Computed values

Crystal; Space group; Case; Theory; Remark; Work function φ [eV]
(100)-oriented InRh8 surface; I4/mmm, No. 139; 8.1 Å thick; r2SCAN+rVV10; -; 4.4
(100)-oriented B3N2P surface; I-4m2, No. 119; 4.2 Å thick; rev-vdW-DF2; -; 5.4
(110)-oriented LuZn2 surface; Imma, No. 74; 3.7 Å thick; PBEsol; -; 3.6
(010)-oriented BaMg5Pt2 surface; Immm, No. 71; 8.2 Å thick; r2SCAN; -; 3.2
(110)-oriented GaRu4Ti5 surface; P4/mmm, No. 123; 8.7 Å thick; r2SCAN; -; 4.6
(11-20)-oriented AlC2SiTi4 surface; P-6m2, No. 187; 6.1 Å thick; PBEsol; -; 3.2
Ni3In; P63/mmc; (10-10) surface, 13.7 Å film; r2SCAN; doubtful; 4.4
(110)-oriented GaNi2Si surface; P4/mmm, No. 123; 7.9 Å thick; WC; -; 4.9
(010)-oriented PdTa4 surface; Fmmm, No. 69; 6.7 Å thick; PBEsol; -; 4.8
(110)-oriented PS4Sc4 surface; I4/m, No. 87; 17.3 Å thick; PBEsol; -; 3.8
Zr2CuZn6; P-3m1; (10-10) surface, 9.3 Å film; BEEF-vdW; -; 4.0
Sc2TiZn6; P6/mmm; (10-10) surface, 19.2 Å film; optB88-vdW; doubtful; 3.5
(110)-oriented molybdenum diarsenide surface; Cmc21, No. 36; 9.3 Å thick; WC; -; 4.9
(10-10)-oriented In5Sr surface; P6/mmm, No. 191; 9.0 Å thick; r2SCAN; -; 3.9
ScCu3Ga2; P63/mmc; (10-10) surface, 7.2 Å film; SOGGA; -; 4.3
(010)-oriented Fe9Ge surface; C2/m, No. 12; 7.9 Å thick; HSE06; -; 4.6